At the DFT (PBEsol) level, MgSSeZn (P3m1, no. 156) (+2.4% biaxial strain parallel to (0001), zero out-of-plane strain) (remark: without LO-TO splitting) shows a highest-frequency Γ mode without LO–TO splitting of 322 cm⁻¹.

At the MACE-MPA-0 (machine-learned potential) level, AgInO (P4₂22, no. 93) (remark: without LO-TO splitting) shows a highest-frequency Γ mode without LO–TO splitting of 503 cm⁻¹.

At the DFT (PBEsol) level, AlN₃Sc₂ (Immm, no. 71) ((001)-plane biaxial strain: +1.5%) (remark: without LO-TO splitting) shows a highest-frequency Γ mode without LO–TO splitting of 611 cm⁻¹.

At the SevenNet-l3i5 (machine-learned potential) level, antifluorite sodium selenide (Fm3̄m, no. 225) (remark: without LO-TO splitting) shows a highest-frequency Γ mode without LO–TO splitting of 165 cm⁻¹.

At the DFT (PBE) level, AlTaO₄ (aluminum tantalate) (I4̄m2, no. 119) ((001)-plane biaxial strain: -2%) (remark: without LO-TO splitting) shows a highest-frequency Γ mode without LO–TO splitting of 766 cm⁻¹.

According to MACE-MPA-0 (machine-learned potential), LaScO₃ (lanthanum scandate) (P3m1, no. 156) (remark: without LO-TO splitting) has a highest-frequency Γ mode without LO–TO splitting of 560 cm⁻¹.

At the PET-OMat-S (machine-learned potential) level, Al₃NbRhRu₄Ti (Amm2, no. 38) (remark: without LO-TO splitting) shows a highest-frequency Γ mode without LO–TO splitting of 331 cm⁻¹.

At the PET-OMat-S (machine-learned potential) level, Ir₂PtRuSi₈ (Pmm2, no. 25) (remark: without LO-TO splitting) shows a highest-frequency Γ mode without LO–TO splitting of 375 cm⁻¹.

According to DFT (PBE), antifluorite Rb2Se (Fm-3m) (remark: without LO-TO splitting) has a highest-frequency Γ mode without LO–TO splitting of 93 cm⁻¹.

At the rev-vdW-DF2 level, AsBrGa₂ (R3m, no. 160) (remark: without LO-TO splitting) shows a highest-frequency Γ mode without LO–TO splitting of 267 cm⁻¹.

At the DFT-LDA level, GeSiO4 (Cmmm) (remark: without LO-TO splitting) shows a highest-frequency Γ mode without LO–TO splitting of 893 cm⁻¹.

According to PBEsol+U, CsCl-type AgLa (remark: without LO-TO splitting) has a highest-frequency Γ mode without LO–TO splitting of 104 cm⁻¹.

At the PET-OMat-S (machine-learned potential) level, YPtSb (F-43m) (+1% biaxial strain in the (001) plane) (remark: without LO-TO splitting) shows a highest-frequency Γ mode without LO–TO splitting of 177 cm⁻¹.

At the PET-OMat-S (machine-learned potential) level, delta-titanium nitride ((110)-plane biaxial strain: -1.5%) (remark: without LO-TO splitting) shows a highest-frequency Γ mode without LO–TO splitting of 533 cm⁻¹.

According to MACE-MPA-0 (machine-learned potential), AgNaO (P4/nmm) (remark: without LO-TO splitting) has a highest-frequency Γ mode without LO–TO splitting of 361 cm⁻¹.

According to PET-OMat-S (machine-learned potential), Ba₂ClP (R3̄m, no. 166) (uniaxially strained by +1.5% along [11̄00]) (remark: without LO-TO splitting) has a highest-frequency Γ mode without LO–TO splitting of 215 cm⁻¹.